First-principles data

Compound	Case	Functional	Remark	ΔEB(Co 2p3/2) relative to the substrate line [eV]
uncovered (0001) face of cobalt	surface Co atom (bonded to H and 9 Co; level with the adsorbate-free surface's top heavy atom; one of 2 alike) beside the adsorbed product of the step GeH4 → GeH3* + H*, coverage = 1.19/nm2	PBEsol ΔSCF on r²SCAN+rVV10 geometries	its lab check passed, but had no case like this; the product may have lower forms; about the mean of a spin-split line	-0.13